According to PET-MAD, by classical dynamics, Ni2B in I4/mcm, #140 (temperature: 1600) has a mean αL (300–1600 K) from uMLIP molecular dynamics of 14.7 10⁻⁶/K. According to PET-MAD, by classical dynamics, Ti3Nb2B6 in Cmmm, #65 (temperature: 1600) has a mean αL (300–1600 K) from uMLIP molecular dynamics of 8.2 10⁻⁶/K. At the PET-MAD, by classical dynamics level, Nb5Cu4Si4 in I4/m, #87 (temperature: 1600) shows a mean αL (300–1600 K) from uMLIP molecular dynamics of 9.8 10⁻⁶/K. At the PET-MAD, by classical dynamics level, Ca2Rh3Sb in R-3m, #166 (temperature: 1600) shows a mean αL (300–1600 K) from uMLIP molecular dynamics of 13.6 10⁻⁶/K. At the PET-OMat, by classical dynamics level, Ta4FeGa in P4/mcc, #124 (temperature: 1600) shows a mean αL (300–1600 K) from uMLIP molecular dynamics of 9.0 10⁻⁶/K. According to PET-MAD, by classical dynamics, Hf3MoC4 in R-3m, #166 (temperature: 1600) has a mean αL (300–1600 K) from uMLIP molecular dynamics of 8.4 10⁻⁶/K. According to PET-MAD, by classical dynamics, Co2Al5 in P63/mmc, #194 (temperature: 1600) has a mean αL (300–1600 K) from uMLIP molecular dynamics of 13.0 10⁻⁶/K. At the PET-MAD, by classical dynamics level, Ta2B in I4/mcm, #140 (temperature: 1600) shows a mean αL (300–1600 K) from uMLIP molecular dynamics of 6.4 10⁻⁶/K. At the PET-MAD, by classical dynamics level, CoAl5 in I4/mcm, #140 (temperature: 1600) shows a mean αL (300–1600 K) from uMLIP molecular dynamics of 16.5 10⁻⁶/K.